First-principles data

crystal & space group & functional & result \\
\hline
Ca$_{2}$O$_{9}$SrTe$_{3}$ & P2$_{1}$, monoclinic & r²SCAN & elastic constant (C44) 20.3 GPa; elastic constant (C55) 16.0 GPa; elastic constant (C66) 15.0 GPa; elastic constant (C15) -2.3 GPa; elastic constant (C25) 4.5 GPa; elastic constant (C35) -5.3 GPa \\
GST-415 (Ge$_{4}$SbTe$_{5}$) & Immm, orthorhombic & r2SCAN+rVV10 & states at the Fermi level per eV per atom of its element (Ge 4s) 0.014; states at the Fermi level per eV per atom of its element (Ge 4p) 0.50; states at the Fermi level per eV per atom of its element (Sb 5s) 0.011; states at the Fermi level per eV per atom of its element (Sb 5p) 1.22; states at the Fermi level per eV per atom of its element (Te 5s) 0.046; states at the Fermi level per eV per atom of its element (Te 5p) 0.087 \\